formula & system & method & remark & result \\
\hline
amorphous In-Ga-Zn oxide (In:Ga:Zn = 1:3:6) & O atom (bonded to 1 In, 1 Ga and 2 Zn; 3.37 Å from the defect) at interstitial H (charge +1; as a hydroxyl; nearest metals Ga at 2.4 Å, Zn at 2.6 Å, Zn at 2.6 Å, Ga at 2.8 Å and Zn at 3.1 Å) & LAK on r2SCAN geometries & such values missed their lab check; a learned potential made the glass & C_Q (e²qQ/h) of ¹⁷O 1.65 MHz \\
amorphous In-Zn oxide (In:Zn = 2:1) & O atom (bonded to 3 In at 2.04 to 2.11 Å), defect-free, quenched sample 8 & r2SCAN meta-GGA & such values missed their lab check; a learned potential made the glass & C_Q (e²qQ/h) of ¹⁷O 4.49 MHz; quadrupolar asymmetry parameter η_Q 0.37 \\
amorphous In-Zn oxide (In:Zn = 1:2) & O atom (bonded to 4 Zn; to 5 Zn without the defect; 3.43 Å from the defect) at interstitial H (charge -1; as a hydroxyl; nearest metals Zn at 2.2 Å, Zn at 2.4 Å, Zn at 2.5 Å, Zn at 2.5 Å and Zn at 2.6 Å) & HSE06 on r2SCAN geometries & such values missed their lab check; a learned potential made the glass; it may ionize in a larger cell; metals trap two of the electrons, and in HSE06 such forms are almost never as stable as charge +1; includes a lasting rearrangement of the glass & C_Q (e²qQ/h) of ¹⁷O -2.54 MHz \\
a-GaZnO (Ga:Zn = 5:1) & O atom (bonded to 2 Ga and 1 Zn; 2.80 Å from the defect) at an O vacancy (charge +2; the missing O was bonded to 2 Ga and 1 Zn; nearest metals Ga at 1.6 Å, Ga at 2.4 Å, Zn at 2.8 Å, Ga at 3.4 Å and Ga at 3.6 Å) & r2SCAN meta-GGA & such values missed their lab check; a learned potential made the glass & C_Q (e²qQ/h) of ¹⁷O 5.93 MHz; quadrupolar asymmetry parameter η_Q 0.16 \\
amorphous In-Ga oxide (In:Ga = 1:1) & O atom (bonded to 1 In and 2 Ga; 2.74 Å from the defect) at interstitial H (charge -1; as a hydroxyl; nearest metals Ga at 2.4 Å, In at 2.5 Å, In at 2.6 Å, Ga at 2.6 Å and Ga at 2.8 Å) & r2SCAN meta-GGA & such values missed their lab check; a learned potential made the glass; it may ionize in a larger cell; metals trap two of the electrons, and in HSE06 such forms are almost never as stable as charge +1; includes a lasting rearrangement of the glass & C_Q (e²qQ/h) of ¹⁷O 4.91 MHz; quadrupolar asymmetry parameter η_Q 0.76 \\
amorphous In-Ga-Zn oxide (In:Ga:Zn = 1:2:1) & O atom (bonded to 3 Ga; 2.41 Å from the defect) at interstitial H (charge -1; as H on metal; nearest metals Zn at 1.6 Å, Ga at 1.9 Å, Ga at 3.0 Å, Ga at 3.1 Å and Ga at 3.2 Å) & LAK on r2SCAN geometries & such values missed their lab check; a learned potential made the glass; usually not the lowest form at this charge & C_Q (e²qQ/h) of ¹⁷O 4.89 MHz \\
amorphous multicomponent oxide with In, Ga and Zn cations in a mole ratio of 3:1:2 & O atom (bonded to 1 Ga and 3 Zn; to 1 Ga and 2 Zn without the defect; 2.88 Å from the defect) at an O vacancy with one H 2.8 Å away (charge -1; as H on metal; the missing O was bonded to 2 In, 1 Ga and 1 Zn; the metals nearest to the vacant site are In at 1.5 Å, In at 2.1 Å, Zn at 2.2 Å, Ga at 2.2 Å and Ga at 3.4 Å) & LAK on r2SCAN geometries & such values missed their lab check; a learned potential made the glass; metals trap two of the electrons, and in HSE06 such forms are almost never as stable as charge +1 & C_Q (e²qQ/h) of ¹⁷O -3.38 MHz \\
a-GaZnO (Ga:Zn = 1:5) & O atom (bonded to 1 Ga and 3 Zn; 2.91 Å from the defect) (the higher in coupling of 2 such) at interstitial H (charge -1; as a hydroxyl; nearest metals Ga at 2.2 Å, Ga at 2.5 Å, Zn at 2.6 Å, Zn at 2.6 Å and Zn at 2.9 Å) & LAK on r2SCAN geometries & such values missed their lab check; a learned potential made the glass; it may ionize in a larger cell; metals trap two of the electrons, and in HSE06 such forms are almost never as stable as charge +1 & C_Q (e²qQ/h) of ¹⁷O 2.83 MHz \\
amorphous Ga2O3 & O atom (bonded to 3 Ga at 1.82 to 2.01 Å), defect-free, melt-quenched sample 7 & r2SCAN meta-GGA & such values missed their lab check; a learned potential made the glass & C_Q (e²qQ/h) of ¹⁷O 6.25 MHz; quadrupolar asymmetry parameter η_Q 0.46 \\
amorphous multicomponent oxide with In, Ga and Zn cations in a mole ratio of 1:4:1 & O atom (bonded to 3 Ga and 2 Zn at 1.90 to 2.48 Å), defect-free, melt-quenched sample 4 & r2SCAN meta-GGA & such values missed their lab check; a learned potential made the glass & C_Q (e²qQ/h) of ¹⁷O 3.06 MHz; quadrupolar asymmetry parameter η_Q 0.60 \\
amorphous InGaZnO4 (cooled at 270 K/ps) & O atom (bonded to 3 In and 1 Zn; 3.23 Å from the defect) at an O vacancy with one H 2.3 Å away (charge -1; as H on metal; the missing O was bonded to 2 In and 2 Zn; the metals nearest to the vacant site are Zn at 1.6 Å, In at 1.8 Å, Zn at 1.9 Å, In at 2.3 Å and Ga at 3.4 Å) & r2SCAN meta-GGA & such values missed their lab check; a learned potential made the glass; it may ionize in a larger cell; metals trap two of the electrons, and in HSE06 such forms are almost never as stable as charge +1 & C_Q (e²qQ/h) of ¹⁷O -2.02 MHz; quadrupolar asymmetry parameter η_Q 0.23 \\
amorphous In-Ga-Zn oxide (In:Ga:Zn = 5:1:6) & O atom (bonded to 1 In and 3 Zn; 3.08 Å from the defect) at an O vacancy (charge 0; the missing O was bonded to 3 In and 1 Zn; nearest metals Zn at 1.6 Å, In at 2.1 Å, In at 2.3 Å, In at 2.8 Å and In at 2.9 Å) & HSE06 on r2SCAN geometries & such values missed their lab check; a learned potential made the glass & C_Q (e²qQ/h) of ¹⁷O -2.80 MHz \\
a-GaZnO (Ga:Zn = 1:2) & O atom (bonded to 2 Ga and 1 Zn at 1.85 to 1.90 Å), defect-free, melt-quenched sample 4 & HSE06 on r2SCAN geometries & such values missed their lab check; a learned potential made the glass & C_Q (e²qQ/h) of ¹⁷O 5.88 MHz \\
a-InGaO (In:Ga = 3:1) & O atom (bonded to 3 In and 1 Ga; 3.86 Å from the defect) at an O vacancy (charge +2; the missing O was bonded to 2 In and 1 Ga; nearest metals Ga at 2.0 Å, In at 2.5 Å, In at 3.0 Å, In at 3.2 Å and Ga at 3.4 Å) & LAK on r2SCAN geometries & such values missed their lab check; a learned potential made the glass; includes a lasting rearrangement of the glass & C_Q (e²qQ/h) of ¹⁷O 2.55 MHz \\
a-InZnO (In:Zn = 5:1) & O atom (bonded to 4 In; 3.46 Å from the defect) at an O vacancy (charge +2; the missing O was bonded to 3 In; nearest metals In at 2.3 Å, In at 2.5 Å, In at 2.8 Å, In at 3.2 Å and In at 3.2 Å) & LAK on r2SCAN geometries & such values missed their lab check; a learned potential made the glass & C_Q (e²qQ/h) of ¹⁷O 1.25 MHz \\
a-InZnO (In:Zn = 1:5) & O atom (bonded to 5 Zn; to 4 Zn without the defect; 2.70 Å from the defect) at an O vacancy (charge 0; the missing O was bonded to 4 Zn; nearest metals Zn at 1.6 Å, Zn at 1.8 Å, Zn at 1.8 Å, Zn at 2.2 Å and Zn at 2.7 Å) & LAK on r2SCAN geometries & such values missed their lab check; a learned potential made the glass; it may ionize in a larger cell & C_Q (e²qQ/h) of ¹⁷O 2.99 MHz \\
amorphous multicomponent oxide with In, Ga and Zn cations in a mole ratio of 3:2:1 & O atom (bonded to 2 In, 1 Ga and 1 Zn; 3.77 Å from the defect) at an O vacancy holding two H (charge +2; as one H on metal and a hydroxyl; the missing O was bonded to 2 In and 1 Ga; nearest metals In at 2.0 Å, In at 2.1 Å, Ga at 2.8 Å, Ga at 3.0 Å and Ga at 3.4 Å) & HSE06 on r2SCAN geometries & such values missed their lab check; a learned potential made the glass & C_Q (e²qQ/h) of ¹⁷O -2.69 MHz \\
a-InGaO (In:Ga = 1:5) & O atom (bonded to 1 In and 2 Ga; 3.78 Å from the defect) at interstitial H (charge -1; as H on metal; nearest metals Ga at 1.5 Å, Ga at 2.6 Å, Ga at 2.7 Å, In at 2.8 Å and Ga at 3.1 Å) & r2SCAN meta-GGA & such values missed their lab check; a learned potential made the glass; usually not the lowest form at this charge; includes a lasting rearrangement of the glass & C_Q (e²qQ/h) of ¹⁷O 4.87 MHz; quadrupolar asymmetry parameter η_Q 0.75 \\
amorphous In-Ga-Zn oxide (In:Ga:Zn = 2:1:3) & O atom (bonded to 2 In, 1 Ga and 1 Zn; to 1 In, 1 Ga and 1 Zn without the defect; 3.89 Å from the defect) at interstitial H (charge -1; as H on metal; nearest metals Ga at 1.6 Å, Zn at 1.9 Å, Zn at 3.1 Å, In at 3.2 Å and In at 3.3 Å) & HSE06 on r2SCAN geometries & such values missed their lab check; a learned potential made the glass; usually not the lowest form at this charge; includes a lasting rearrangement of the glass & C_Q (e²qQ/h) of ¹⁷O 3.46 MHz \\
amorphous In-Ga-Zn oxide (In:Ga:Zn = 2:1:1) & O atom (bonded to 1 In, 1 Ga and 1 Zn; 2.73 Å from the defect) at an O vacancy with one H 2.9 Å away (charge -1; as H on metal; the missing O was bonded to 2 In, 1 Ga and 1 Zn; the metals nearest to the vacant site are Ga at 1.6 Å, In at 1.9 Å, Zn at 2.3 Å, In at 2.3 Å and Zn at 3.0 Å) & r2SCAN meta-GGA & such values missed their lab check; a learned potential made the glass; it may ionize in a larger cell; metals trap two of the electrons, and in HSE06 such forms are almost never as stable as charge +1 & C_Q (e²qQ/h) of ¹⁷O 5.13 MHz; quadrupolar asymmetry parameter η_Q 0.58 \\
amorphous In-Ga-Zn oxide (In:Ga:Zn = 3:1:1) & O atom (bonded to 1 In, 1 Ga and 1 Zn; 3.48 Å from the defect) at interstitial H (charge -1; as a hydroxyl; nearest metals Zn at 2.5 Å, In at 2.6 Å, In at 2.6 Å, Ga at 2.6 Å and In at 2.9 Å) & LAK on r2SCAN geometries & such values missed their lab check; a learned potential made the glass; metals trap two of the electrons, and in HSE06 such forms are almost never as stable as charge +1; includes a lasting rearrangement of the glass & C_Q (e²qQ/h) of ¹⁷O 4.12 MHz \\
amorphous multicomponent oxide with In, Ga and Zn cations in a mole ratio of 10:1:1 & O atom (bonded to 4 In; 2.91 Å from the defect) at an O vacancy holding one H (charge -1; as H on metal; the missing O was bonded to 4 In; nearest metals In at 2.0 Å, In at 2.4 Å, Zn at 2.6 Å, In at 2.8 Å and In at 2.8 Å) & HSE06 on r2SCAN geometries & such values missed their lab check; a learned potential made the glass; it may ionize in a larger cell; metals trap two of the electrons, and in HSE06 such forms are almost never as stable as charge +1; includes a lasting rearrangement of the glass & C_Q (e²qQ/h) of ¹⁷O 2.32 MHz \\
a-InGaO (In:Ga = 2:1) & O atom (bonded to 2 In and 1 Ga; 3.19 Å from the defect) at an O vacancy (charge 0; the missing O was bonded to 1 In and 2 Ga; nearest metals In at 1.8 Å, Ga at 1.8 Å, Ga at 2.7 Å, Ga at 3.0 Å and In at 3.6 Å) & LAK on r2SCAN geometries & such values missed their lab check; a learned potential made the glass; the structure isn't a minimum in HSE06; it may ionize in a larger cell; the sign means little, as η is near 1 & C_Q (e²qQ/h) of ¹⁷O 4.44 MHz \\
amorphous multicomponent oxide with In, Ga and Zn cations in a mole ratio of 2:1:2 & O atom (bonded to 2 In, 1 Ga and 1 Zn; 3.22 Å from the defect) at an O vacancy (charge +2; the missing O was bonded to 1 In, 1 Ga and 2 Zn; nearest metals Ga at 2.1 Å, Zn at 2.4 Å, In at 2.6 Å, Zn at 2.8 Å and In at 3.1 Å) & LAK on r2SCAN geometries & such values missed their lab check; a learned potential made the glass; includes a lasting rearrangement of the glass; the sign means little, as η is near 1 & C_Q (e²qQ/h) of ¹⁷O -1.49 MHz \\